magnesium ruthenium iridium oxide (MgRuIrO<sub>6</sub>) in P-31c was studied in DFT-r2SCAN, where its ρλ product along the least favorable axis equals 36.8 ×10⁻¹⁶ Ω m² and its transport spin polarisation equals 87 %. Within r2SCAN+rVV10, Ag5TeSe2 in I4/mmm is found to have a Se 4p orbital occupancy per atom of 4.8 and an occupied Se 4p band center relative to the Fermi level of -3.09 eV. Within r2SCAN+rVV10 shifted to the HSE06 gap, rubidium cadmium antimonide (Rb<sub>4</sub>CdSb<sub>2</sub>) in R-3m is found to have a long-wavelength refractive index of 2.36, a high-frequency dielectric constant of 5.58, a RI at 589 nm of 3.10, a static electronic birefringence of 0.601, a birefringence at a wavelength of 589 nm of 1.362 and an energy at which direct absorption first reaches 1 per micrometre of 1.92 eV. Sc3MgN in Pm-3m was studied in DFT-r2SCAN (remark: metallic, and in good metals electrons carry most of the heat), where its Pugh's ratio B/G equals 1.53, its longitudinal sound velocity equals 7.59 km/s, its transverse speed of sound equals 4.49 km/s, its mean acoustic wave velocity equals 4.98 km/s, its T<sub>D</sub> equals 561 K and its minimum phonon thermal conductivity equals 1.3 W/m-K. Within r2SCAN+rVV10, Na<sub>3</sub>I<sub>2</sub>Br in Immm is found to have a formation enthalpy of -1.6 eV/atom. PtCuAl in Fdd2 was studied in DFT-r2SCAN, where its Drude plasma energy ħΩ_p equals 4.78 eV, its Fermi velocity v<sub>F</sub> (rms) equals 7.74 ×10⁵ m/s, its resistivity–mean free path product (ρλ) equals 17.3 ×10⁻¹⁶ Ω m², its minimum plasma frequency equals 3.17 eV, its ħω_p (max) equals 5.56 eV and its ρλ along the most favorable axis equals 13.0 ×10⁻¹⁶ Ω m². ordered Ca<sub>2</sub>ZnGe<sub>1.25</sub>Si<sub>0.75</sub>O<sub>7</sub> in P1 was studied in DFT-HSE06, where its calculated smallest direct band-gap energy E<sub>g</sub>,dir equals 5.39 eV and its calculated E<sub>g</sub>^SOC equals 5.32 eV. Within DFT-r2SCAN, bismuth scandium ruthenium oxide (BiSc<sub>2</sub>RuO<sub>8</sub>) in Cmmm is found to have an avg. spin mag. moment per Ru (own + induced) of 1 μB. Within DFT-r2SCAN, the Pd-Pt-Cu compound PdPtCu<sub>2</sub> in P4/mmm is found to have a DOS at the Fermi level of 0.67 per eV per atom. La<sub>3</sub>CmO<sub>7</sub> in Cmcm was studied in DFT-r2SCAN, where its effective hole mass along the crystallographic c axis equals 0.85 m₀, its b-axis hole effective mass equals 2.2 m₀ and its hole effective mass along the a axis equals 4.2 m₀. nickel platinum chromium oxide (NiPtCrO<sub>6</sub>) in P-31c was studied in r2SCAN+U, where its magnetic moment per atom equals 0.2 μB per atom. Within r2SCAN+rVV10, PdTe5 in P2/m is found to have an average partial charge on palladium by Bader partitioning of -0.15 e and an average partial charge on tellurium by Bader partitioning of 0.03 e. Within DFT-r2SCAN, zirconium nickel tin antimonide (Zr<sub>2</sub>Ni<sub>2</sub>SnSb) in I-42d is found to have a magnitude of the Ni quadrupole coupling constant of 4.69 MHz, a highest Ni NQR frequency of 2.69 MHz, a tin electric field gradient (V<sub>zz</sub>) of -0.89 ×10²¹ V/m², an asymmetry parameter of the electric field gradient at Sn of 0.00, an antimony electric field gradient (V<sub>zz</sub>) of 1.30 ×10²¹ V/m² and an asymmetry parameter of the electric field gradient at Sb of 0.00. Within DFT-r2SCAN, CuScS2 in P2/m is found to have a Cu 3d orbital occupancy per atom of 9.7, an occupied Cu 3d band center relative to the valence band maximum of -2.19 eV, a Sc 3d orbital occupancy per atom of 1.7, a S 3p orbital occupancy per atom of 4.9 and an occupied S 3p band center relative to the valence band maximum of -3.65 eV. Y2RuPt3Al4 in P-4m2 was studied in DFT-r2SCAN (remark: metallic, and in good metals electrons carry most of the heat), where its Pugh's ratio B/G equals 3.38, its longitudinal sound velocity equals 4.65 km/s, its transverse speed of sound equals 2.14 km/s, its mean acoustic wave velocity equals 2.41 km/s, its T<sub>D</sub> equals 273 K and its minimum phonon thermal conductivity equals 0.72 W/m-K. Within DFT-r2SCAN, the La-Zn-Ga compound La<sub>3</sub>Zn<sub>2</sub>Ga in Cmmm is found to have a La 5d orbital occupancy per atom of 2.5, an occupied La 5d band center relative to the Fermi level of -1.61 eV, a La 4f orbital occupancy per atom of 0.2, an occupied La 4f band center relative to the Fermi level of -0.92 eV, a Zn 3d orbital occupancy per atom of 9.9 and an occupied Zn 3d band center relative to the Fermi level of -7.17 eV.